Calculated properties

1. Si(100)-(2×1), with one H on each dimer atom, etch step (*Si)2(*SiH)SiH + H2O(g) + H2O(g) → (*Si)2(*SiH)Si(OH) + H2(g) + H2O(g) (H2O replacing H, with a second H2O as the proton's relay), 1.18 nm² cell: ωB97M-V//r2SCAN+rVV10 (remark: not checked against measurements) total adsorption energy of both molecules before reaction, negative if bound -0.68 eV, net reaction energy including product desorption, relative to the separated reactants -0.53 eV, reaction energy with products still adsorbed, relative to the separated reactants -1.05 eV, E_des of both gaseous products 0.52 eV
2. amorphous SiO₂ slab with an areal density of 4.1 OH per nm², etch step (*O)3Si(OH) + HF(g) + HF(g) → (*O)3SiF + HF(g) + H2O(g) (HF replacing OH, with a second HF as the proton's relay), Si site, starting Si-O bonds (Å): 1.60, 1.63, 1.64, 1.64, cell 1.45 nm²: r2SCAN+rVV10 (remark: not checked against measurements; one patch of a glass that a learned potential made; one site of one small amorphous model; the surface is metastable, as it has a lower form) total adsorption energy of both molecules before reaction, negative if bound -1.30 eV, net reaction energy including product desorption, relative to the separated reactants -0.28 eV, reaction energy with products still adsorbed, relative to the separated reactants -1.69 eV, E_des of both gaseous products 1.41 eV